Calculated properties

When the reaction O-H* + Ru(EtCp)(dmpd) → O-Ru(EtCp)* + Hdmpd (Ru(EtCp)(dmpd) = (2,4-dimethylpentadienyl)(ethylcyclopentadienyl)ruthenium) at a full inhibitor layer of butylphosphonic acid (bound by BuPO3H2 + OH* → PC4H10O3* + H2O; 0.7 per nm²) on methylated amorphous SiO2 with 2.8 Si-CH3/nm² and 1.4 OH/nm² (model of SiOCH) (1.45 nm² periodic slab, gas held at 10 Pa) is calculated with transition-state theory on r2SCAN+rVV10 (remark: not checked against measurements; from a constrained structure, not a true saddle; one patch of a glass that a learned potential made; the slab may have a lower form; the top may be a constrained point on the way into the layer; with estimated vibrations), the log10 of the net rate per site in s⁻¹, ignoring competing reactions (150 °C) is -17.1, the log10 of the net rate per site in s⁻¹, ignoring competing reactions (250 °C) is -14.1 and the log10 of the net rate per site in s⁻¹, ignoring competing reactions (350 °C) is -12.0.